Calculated properties

With HSE06 hybrid DFT, we obtain for the F dopant at the O site of amorphous In-Zn-O with cation ratio In:Zn = 1:2 (at the oxygen position bound to zinc at 1.92, 1.99 and 2.06 Å and to indium at 2.28 Å before defect formation) (remark: a learned potential made the glass; not checked against measurements; one site in one model; includes a lasting rearrangement of the glass) a Fermi level, counted upwards from the conduction band minimum, at which the ion takes two electrons and parts into a neutral O vacancy and a distant ion (charge +1) of 0.89 eV.
With r2SCAN meta-GGA, we obtain for chlorine substituting for oxygen in amorphous indium gallium zinc oxide (In:Ga:Zn = 10:1:1) (O site, original bond lengths 1.86 Å (Ga) and 2.18, 2.24, 2.28 Å (In)) (remark: a learned potential made the glass; not checked against measurements; one site in one model; includes a lasting rearrangement of the glass) a Fermi level, counted upwards from the conduction band minimum, at which the ion takes two electrons and parts into a neutral O vacancy and a distant ion (charge +1) of 0.78 eV.
Calculations on fluorine substituting for oxygen in amorphous indium gallium zinc oxide (In:Ga:Zn = 1:3:6) (at the oxygen site with four zinc nearest neighbours at 1.97, 1.97, 1.98 and 2.07 Å prior to defect formation) with HISS (remark: a learned potential made the glass; not checked against measurements; one site in one model) yield a Fermi level, counted upwards from the conduction band minimum, at which the ion takes two electrons and parts into a neutral O vacancy and a distant ion (charge +1) of 0.34 eV.